Simulation summary

At the DFT-r2SCAN level, the (101̄0) stillwellite-type lead borophosphate surface (terminated by O over O and PbP, from the bulk band edges) shows an electron affinity of 3.27 eV.